First-principles data

According to HSE06 on r2SCAN geometries, an In atom (bonded to 5 O; 3.12 Å from the defect) at an O vacancy (charge +2; the missing O was bonded to 2 In, 1 Ga and 1 Zn; nearest metals Ga at 2.1 Å, In at 2.3 Å, Zn at 2.6 Å, In at 3.1 Å and Zn at 3.3 Å) in amorphous In-Ga-Zn oxide (In:Ga:Zn = 1:2:1) (remark: such values missed their lab check, which had only other elements; a learned potential made the glass) has a ¹¹⁵In nuclear quadrupole coupling constant (C_Q) of -377 MHz.
According to r2SCAN+rVV10, a free-standing (011) film of 8 cation layers cut from monoclinic (P21/c) HfO2 (with 3 × (O added as a peroxide) on each face per 37 Å² cell) (remark: not checked against measurements; the k-mesh can miss a band edge) has an IP (average of both sides) of 7.59 eV, an electron affinity E_vac − E_C (avg. of both sides) of 4.00 eV and a calculated VBM–CBM gap (counting any surface states) of 3.60 eV.
At the r2SCAN with HSE06 band edges level, an Ag dopant on a Zn site (Ag_{Zn}) in ordered Mg0.5Zn0.5O (Pmc21) (ordered compound, μ_i set to the pure elements) (remark: not checked against measurements) shows a formation energy with the Fermi level at midgap of 4.33 eV and a lowest-formation-energy charge state at midgap of 0.00 e.
According to rev-vdW-DF2//r2SCAN+rVV10, the reaction HfCl4 → HfCl3* + Cl* (dissociative adsorption) on adsorbate-free β-Si3N4(0001) (surface supercell of 1.50 nm²) (remark: r2SCAN+rVV10 missed its lab check on barriers; a higher saddle may lie on the way; other bonds change too; the saddle covers only a later part of the step; the saddle covers only part of the step) has a reverse barrier height E_b,rev of 1.92 eV.
At the HSE06 ΔSCF on r2SCAN geometries level, Zr on Sc's site in cubic Sc2O3 (Ia-3) (charge -1, on the Sc site with 6 O at 2.08 to 2.16 Å, atom: O with 3 Sc at 2.08 to 2.16 Å and 1 Zr at 2.35 Å, 2.4 Å from the defect) (remark: such values missed their lab check) shows an O 1s core-level shift (CLS) referenced to the ideal bulk crystal of -0.41 eV.
At the r2SCAN with HSE06 band edges + a polaron self-interaction correction level, a P dopant on a Se site (P_{Se}) in ordered Mg0.25Zn0.75Se (P-43m) (alloy with ordered site occupancies) (remark: may be too deep; the host's gap may be too narrow; this method missed its lab check) shows an acceptor ionization energy (-/0) of 0.93 eV and a charge-state transition level (-/0) under the CBM of 1.71 eV.
According to PBEsol ΔSCF on r2SCAN geometries, the O-Hf pair (O_{i}–Hf_{Y}) in bixbyite yttrium oxide (charge +1, on the Y site with 6 O at 2.25 to 2.33 Å, atom: Y with 7 O at 2.24 to 2.51 Å, 2.5 Å from the defect) (remark: such values missed their lab check, which had only other elements) has an yttrium 3d core-electron binding energy minus its value at the same site in the defect-free lattice of 0.55 eV and an Y 3d core-level shift with respect to the site-averaged pristine bulk value of 0.53 eV.
At the CCSD(T)//ωB97X-D3(BJ) level, the gas-phase conversion of SiHI2CH3 to SiHI3 via protonolysis by HI with release of CH4 shows a ΔH of reaction at 298 K of -64.5 kJ mol⁻¹.
According to PBEsol ΔSCF on HSE06 geometries, a Ga atom (bonded to 4 O at 1.78 to 1.93 Å; 4.3 Å from the defect's centre; 1.1 Å into the amorphous InGaZnO4 from the interface) at C on O's site with added H (charge +5; 5.2 Å into the amorphous InGaZnO4 from the interface) in a stack of all-amorphous SiO2-on-InGaZnO4 stack (remark: atoms' shifts narrowly missed their lab check; one small model of the interface; includes a wider rearrangement of the stack; an unsure alignment; atoms move off their sites) has a Ga 2p chemical shift relative to the same atom in the absence of the defect of 0.58 eV, a Ga 2p chemical shift due to initial-state effects, relative to the same atom in the defect-free system of 0.46 eV and a final-state contribution to the Ga 2p core-level shift relative to the same atom without the defect of 0.12 eV.
At the r2SCAN level, LiNbO3 (R3c) (LiNbO3-type structure, in biaxial tension in (11-20), equal strains in the plane, free along its normal) (remark: past the first instability in r2SCAN) shows an out-of-plane strain at 8% biaxial strain of -3.7 %, an out-of-plane strain at 10% biaxial strain of -4.3 %, an out-of-plane strain at 12% biaxial strain of -5.4 %, an out-of-plane strain at 13.3% biaxial strain of -6.2 %, an out-of-plane strain at 14% biaxial strain of -6.6 % and an out-of-plane strain at 15% biaxial strain of -7.2 %.
According to rev-vdW-DF2, Al(dmap)I2 adsorbed on Al/Cu-terminated θ-CuAl2(101) (dmap: 1-dimethylamino-2-propoxide) (remark: this method missed its lab check; some starts fell apart, so it may be short-lived) has an adsorption energy, with more negative values meaning stronger binding of -1.50 eV and an energy of formation with respect to Al(s), CH4(g), H2O(g), NH3(g), HI(g) and H2(g) of -0.71 eV.
According to r2SCAN+rVV10, the reaction F(g) → F(surface) on TaN(100) slab (cubic polymorph), initially bare, with F surface coverage of 2.6 atoms per square nanometre (cell area 0.77 nm²) (remark: not checked against measurements; the starting surface has a lower form) has a mean ΔE_rxn from zero up to this coverage of -5.77 eV.
According to RPBE on r2SCAN geometries, a Ti dopant on an Al site (Ti_{Al}) in Ni2Al3 (P-3m1) (lowest-energy inequivalent site) (remark: not checked against measurements) has a Ti impurity formation energy, referenced to bulk Ti and bulk Al of 0.66 eV.
At the HSE06-D3//r2SCAN+rVV10 level, SiMe3(NHSiMe3) adsorbed on Si(100)-(2×1), with one F on each dimer atom (undissociated, 0.85 molecules/nm²) (remark: not checked against measurements) shows an E_ad (negative values indicate attraction to the surface) of -0.50 eV.
According to PBEsol, CoSn (P6/mmm) (CoSn structure, sheared on the (0001) plane in the [-12-10] direction, all other stresses zero) (remark: the same calculation in r2SCAN missed its lab check) has a theoretical strength in shear τ_th (first local maximum of the Cauchy stress) of 12.2 GPa.
At the r2SCAN+rVV10 level, antipolar orthorhombic (Pbca) ZrO2 with N on 3.12% of the anion sites and compensating vacancies on 1.56% of the O sites (clamped to the polar phase's (111) plane at 0% biaxial strain, in its own lowest orientation, Zr32O61N2 cell) shows an average volume per cation of 33.89 Å^3 and a mean in-plane stress (tensile positive) of 0.8 GPa.
At the r2SCAN level, an O atom (neighbours Ga at 1.82 Å (which has 4 O), Ga at 1.87 Å (4 O), Ga at 2.19 Å (5 O); 2.62 Å from the defect) at an O vacancy (charge +2; the missing O was bonded to 2 Ga and 1 Zn; nearest metals Ga at 1.6 Å, Ga at 2.4 Å, Zn at 2.7 Å, Ga at 3.0 Å and Ga at 3.5 Å) in amorphous In-Ga-Zn oxide (In:Ga:Zn = 1:4:1) (remark: not checked against measurements; a learned potential made the glass; includes a lasting rearrangement of the glass; without the cell's charged background, about 0.2 eV higher per unit of positive charge; with the core hole its sign may differ) shows an initial-state O 1s core-level binding energy shift relative to the O average in the defect-free film of 0.57 eV and an O 1s binding energy shift in the initial-state approximation, relative to the same atom without the defect of 0.89 eV.
At the ωB97X-D3(BJ) level, the reactant complex (RC) of the protolysis Ti(CH3O)3I(g) + CH3OH(g) → Ti(CH3O)4(g) + HI(g) (singlet state) shows a hydrogen–iodine distance for the bond that the reaction forms of 2.80 Å and a Mayer bond order of the H–I bond formed in the reaction of 0.04.
At the HSE06 level, a pair made of a vanadium dopant on a Si site and a Cl dopant on a C site in 4H-silicon carbide (P63mc) (on the quasi-cubic site of C and the quasi-cubic site of Si, net spin 1 μB at charge +3 and 2 μB at charge +2) shows a charge-state transition level (2+/3+) referenced to the VBM of 0.63 eV and a charge-state transition level (2+/3+) under the CBM of 2.51 eV.
According to r2SCAN, the Sr-C pair (Sr_{Zr}–C_{O}) in monoclinic zirconia (charge -2, at a 4-fold site of O, C1 symmetry, local vibrational mode: the only one, an asymmetric Zr-C-Zr stretch) (remark: its lab check passed, but had no case like this; the structure may be metastable in r2SCAN) has a ¹²C→¹³C isotope shift of the harmonic frequency for the defect's C atom of -27.8 cm⁻¹.
At the r2SCAN level, an O atom (bonded to 3 In and 1 Zn; 3.24 Å from the defect) at interstitial H (charge +1; as a hydroxyl; nearest metals In at 2.5 Å, In at 2.6 Å, In at 2.6 Å, In at 2.8 Å and In at 3.1 Å) in amorphous In-Ga-Zn oxide (In:Ga:Zn = 10:1:1) (remark: such values missed their lab check; a learned potential made the glass; includes a lasting rearrangement of the glass) shows an electric quadrupole coupling constant C_Q of the O-17 nucleus of 2.07 MHz and an asymmetry parameter η of the electric field gradient tensor of 0.87.
At the r2SCAN level, a Tc dopant on a Ge site (Tc_{Ge}) in tetragonal germanium dioxide (ground-state configuration in each charge state) (remark: the supercell may bias an open shell's anisotropy; not checked against measurements) shows a dE_f/dε_∥ ((001) biaxial strain, tension positive, charge state +2, E_F = E_VBM) of -74 meV/% and a ∂E_form/∂ε for [100] uniaxial loading with free lateral relaxation, tensile strain positive, charge +2, Fermi energy at the VBM of -19 meV/%.
At the r2SCAN+rVV10 level, W-site P in free-standing 2H-WSe2 single layer (remark: such values missed their lab check) shows a charge-state transition level (2-/-) referenced to the VBM of 2.29 eV, a charge-state transition level (2-/-) under the CBM of -0.58 eV and an absolute (-1/-2) transition level (vacuum level = 0) of -3.06 eV.
At the HSE06 on r2SCAN+rVV10 geometries level, Be-substituted Pbca Hf0.5Zr0.5O2 (antipolar orthorhombic), Be/(all cations) = 3.12%, compensating O vacancy site fraction = 1.56% (lattice-matched to the polar phase's (001) plane under 0% biaxial strain, own minimum-energy orientation, cation disorder from a single Zr16Hf15BeO63 SQS) (remark: not checked against measurements) shows an offset of the highest occupied level from that of the polar Pca2_1 film, aligned at the anions of -0.05 eV and a conduction band minimum relative to that of the polar Pca21 film (aligned at the anions) of 0.06 eV.